Calculated properties

Task: estimate the r²SCAN result for triclinic Li3KGeO4 (P-1).
Answer: ε_inf 2.76, phonon contribution to the static permittivity 5.03, RI 1.66, linear birefringence 0.011, R (below E_g) 0.062 and electronic dipole polarizability 9.03 Å³ per formula unit

Q: What does r²SCAN give for NaAgF4 (I4/mcm)?
A: The E_form is -1.89 eV per atom.

Q: What does r2SCAN+SOC give for n-type conduction in monoclinic SbSe2 (C2/m) (remark: The undoped crystal's own electrons and holes change the coefficient by 10 μV/K or more up to 10¹⁸ per cm³ at 900 K, and the second set's often at heavier doping and lower temperature too. Those values hang on the gap, and on giving electrons and holes the same relaxation time. r2SCAN usually makes a gap too narrow. HSE06 gives these bands a gap of 1.14 eV)?
A: The thermoelectric power (TEP) at 900 K with doping of 1e+18 per cubic centimetre is -343 μV K⁻¹, the thermoelectric power (TEP) at 900 K with doping of 1e+19 per cubic centimetre is -417 μV K⁻¹, the thermoelectric power (TEP) at 900 K with doping of 1e+20 per cubic centimetre is -243 μV K⁻¹ and the thermoelectric power (TEP) at 900 K with doping of 1e+21 per cubic centimetre is -97 μV K⁻¹.

Q: What does r²SCAN give for perovskite zinc metagermanate (Pnma)?
A: The ε_inf is 4.36, the RI is 2.09, the linear birefringence is 0.013, the R (below E_g) is 0.124, the electronic dipole polarizability is 5.84 Å³ per formula unit and the wavenumber of the highest-lying longitudinal polar phonon is 780 cm-1.